DFT results

Within RPBE-D3(0) on r²SCAN+rVV10 geometries, one H2 molecule on free-standing graphene with a six-atom hole (one ring) whose 6 rim atoms are replaced by N (remark: r2SCAN+rVV10 missed its lab check on the few such cases measured; one such state, which may not be the lowest) is found to have an energy relative to the free gas (dissociated and chemisorbed) of -1.56 eV.